DFT results

formula  space group  case  theory  result  expt.
(110) zinc-blende AlAs surface  F-43m  8.0-Å-thick slab  GGA-PBE  theoretical direct band gap 1.672 eV  bulk AlAs (F-43m): smallest direct gap = 3.13 eV
ordered Al2.5Ga0.5N2P  P31m  -  PET-OMat-S (machine-learned potential)  bulk elastic modulus 130 GPa  -
IrRhO4  Cmmm  -  MACE-MPA-0 (machine-learned potential)  formation energy per atom -0.95 eV per atom  -
PtS2  P-3m1  sheet, 1 layer  DFT-LDA  theoretical direct band gap 1.846 eV  -
WMoS4  P-3m1  neutral Mo-on-W antisite, 48-atom cell, from the pure elements  MACE-MPA-0+D3(BJ) (machine-learned potential)  formation energy -0.12 eV  -
(100) Sn2Pb3SeTe4 surface  I4mm  6.7-Å-thick slab  GGA-PBEsol  valence band maximum below the vacuum level 4.28 eV  -
Li2SrGeS4  I-42m  under +0.8% of biaxial strain in the (001) plane  DFT-LDA  unit-cell parameter a 6.505 Å; length of lattice vector c 7.513 Å  unstrained Li2SrGeS4 (tetragonal, I-42m): a = 6.542, c = 7.751 Å
Na3Cl2Br  C2/m  -  HSE06@PBE  theoretical bandgap energy 5.72 eV  -